First-principles data

With PBEsol, we obtain for rhombohedral Be3Pb4S3Se4 (R3m) a ΔH_f of -0.4 eV atom⁻¹.
With r2SCAN, we obtain for Au2Cu3 (Fdd2) a ΔH_f of 0.0 eV atom⁻¹.
Calculations on hexagonal Y2CN2O2 (P6_3/mmc) with MACE-MPA-0 (machine-learned potential) yield a ΔH_f of -2.3 eV atom⁻¹.
Calculations on Pt6NiBi (P4/mmm) with OFR2 yield a ΔH_f of 0.0 eV atom⁻¹.
Calculations on MgTiN2 (P3m1) with r2SCAN yield a ΔH_f of -1.4 eV atom⁻¹.
Calculations on monoclinic Ti2Rh2MgZn (C2/m) with PBEsol yield a ΔH_f of -0.5 eV atom⁻¹.
With PBEsol, we obtain for tetragonal Ca3AsClBr2 (P4/mmm) a ΔH_f of -1.9 eV atom⁻¹.
Calculations on BaSn7P10 (P1) with PBEsol yield a ΔH_f of -0.1 eV atom⁻¹.
With LDA, we obtain for MgAg5 (P-62m) (remark: doubtful: it includes the strain energy of another functional's geometry) a ΔH_f of -0.1 eV atom⁻¹.
Calculations on tetragonal MnCoIn (I4mm) with r2SCAN yield a ΔH_f of -0.1 eV atom⁻¹.
Calculations on BiAlPAs (Cm) with MACE-MPA-0 (machine-learned potential) yield a ΔH_f of -0.1 eV atom⁻¹.
With WC, we obtain for Rh2Ni3 (I4/mmm) (remark: doubtful: it includes the strain energy of another functional's geometry) a ΔH_f of 0.1 eV atom⁻¹.
Calculations on tetragonal Cu2Bi2ZrO4Se2 (I4/mmm) with HSE06+D3(BJ) (remark: doubtful: it includes the strain energy of another functional's geometry) yield a ΔH_f of -1.5 eV atom⁻¹.
With PBEsol, we obtain for Nb2TaVSi4Sb4 (I4mm) a ΔH_f of -0.4 eV atom⁻¹.
With HSE06, we obtain for tetragonal HfTiMoPd (P4mm) (remark: doubtful: it includes the strain energy of another functional's geometry) a ΔH_f of -0.5 eV atom⁻¹.
Calculations on stibivanite (Sb2VO5) (C2/c) (spins ferromagnetic) with r2SCAN yield a ΔH_f of -1.9 eV atom⁻¹.
Calculations on orthorhombic In6AsS4 (Cmcm) with SevenNet-l3i5 (machine-learned potential) yield a ΔH_f of -0.4 eV atom⁻¹.
With rev-vdW-DF2, we obtain for hexagonal TaSnS4 (P-6m2) a ΔH_f of -0.7 eV atom⁻¹.
With r2SCAN, we obtain for cubic NiGe (P2_13) a ΔH_f of -0.1 eV atom⁻¹.
Calculations on trigonal Sr3PbSn2O9 (P-3m1) with MACE-MPA-0 (machine-learned potential) yield a ΔH_f of -2.1 eV atom⁻¹.
Calculations on hexagonal ScTiNi4Al2 (P-6m2) with TM yield a ΔH_f of -0.5 eV atom⁻¹.
With PET-OMat-S (machine-learned potential), we obtain for CdHgZn8Se6Te4 (C2) a ΔH_f of -0.5 eV atom⁻¹.
Calculations on tetragonal ZrNi2Al5 (I4/mmm) with PBEsol yield a ΔH_f of -0.6 eV atom⁻¹.
Calculations on tetragonal Hg3SeTe2 (I-4m2) with LDA yield a ΔH_f of -0.1 eV atom⁻¹.
With PET-OMat-S (machine-learned potential), we obtain for orthorhombic Fe5Sn2Si (Cmmm) (remark: not the ground state) a ΔH_f of 0.1 eV atom⁻¹.
Calculations on tetragonal Sn3Pb3Se5Te (P4mm) with MS-PBEl (remark: doubtful: it includes the strain energy of another functional's geometry) yield a ΔH_f of -0.4 eV atom⁻¹.
Calculations on orthorhombic SnZn3S2Se2 (Cmm2) with PBEsol yield a ΔH_f of -0.5 eV atom⁻¹.
Calculations on B2 ZnO with RPA@r2SCAN yield a ΔH_f of -1.0 eV atom⁻¹. Experiment gives ZnO (zincite, P63mc) a formation enthalpy of -83.7 kcal/mol (298 K).
Calculations on MgPtSi (Pnma) with MACE-MPA-0 (machine-learned potential) yield a ΔH_f of -0.7 eV atom⁻¹.
With r2SCAN, we obtain for orthorhombic Li3PSe4 (Pmn2_1) a ΔH_f of -0.9 eV atom⁻¹.
Calculations on trigonal MgLaNi2As2 (P-3m1) with HSE06 yield a ΔH_f of -0.9 eV atom⁻¹.
With LAK, we obtain for spinel MgV2O4 (Fd-3m) (remark: not the ground state; doubtful: it includes the strain energy of another functional's geometry) a ΔH_f of -2.9 eV atom⁻¹.